Computed values

We ran r2SCAN+rVV10 on PtSi3P2 (P1) and found that its mass per unit volume is 5.55 g/cm^3, its ΔE vs. competing phases is -59 meV atom⁻¹ and its cohesive energy of the solid is 5.07 eV per atom.
Measurements on Bi2SrO6 (P-31m) find an optical gap of 2.0 eV (diffuse reflectance). When Bi2SrO6 (P-31m, #162) is calculated with HSE06, the computed E_g is 2.80 eV.
When Fe7V6 (20-25) (R-3m, #166) is calculated with r2SCAN, the surface formation energy is 2.56 J m⁻².
We ran r2SCAN on SnZr3O8 (P1, #1) and found that its ε_∞ is 4.70, its lowest optical phonon frequency at Γ is 107 cm⁻¹ and its maximum phonon frequency ω_max at Γ (with NAC) is 778 cm⁻¹.